DFT results

At the ωB97M-V/SMD//B3LYP-D4 level, the third transition state in the aqueous cleavage of the Si-O bond of SiF-O at a corner of the cube Si8O12, whose other corners bear H (a cluster model of SiO2) by HF2⁻ (3 further explicit waters, etchant at 1 mol/L, associative path; at this point: H transfer) shows a Wiberg bond index of the Si–O bond to the leaving group of 0.42, an IAO partial charge of the central Si of 1.92 e and an IAO charge on the leaving O of -0.93 e.
At the ωB97M-V/SMD//B3LYP-D4 level, the second intermediate in the aqueous cleavage of the Si-O bond of Si(OH)3-OGe(OH)3 (a cluster model of SiGe's oxide) by HF with HCl (3 further explicit waters, etchant at 1 mol/L, its parts already together, associative path; at this point: adduct) shows a Wiberg bond index of the Si–O bond to the leaving group of 0.38, an IAO partial charge of the central Si of 1.94 e, an IAO charge on the leaving O of -0.81 e and a Si-F Wiberg bond order (new bond) of 0.53.
At the ωB97M-V/SMD//B3LYP-D4 level, the second transition state in the aqueous cleavage of the Si-O bond of SiH(OSiH3)2-OSiH3 (a cluster model of hydrogen silsesquioxane) by HF2⁻ (3 further explicit waters, etchant at 1 mol/L, associative path; at this point: 2 H transfers) shows a Wiberg bond index of the Si–O bond to the leaving group of 0.67, an IAO partial charge of the central Si of 1.66 e and an IAO charge on the leaving O of -1.00 e.
At the ωB97M-V/SMD//B3LYP-D4 level, the first transition state in the aqueous cleavage of the Si-O bond of Si(OH)-O at a corner of the cage Si4O6, whose other corners bear H (a cluster model of SiO2) by water (helped by H3PO4) (3 further explicit waters, etchant at 1 mol/L, associative path; at this point: Si-O forms) shows a Wiberg bond index of the Si–O bond to the leaving group of 0.66, an IAO partial charge of the central Si of 1.90 e, an IAO charge on the leaving O of -1.00 e and a WBI(Si–O, forming) of 0.15.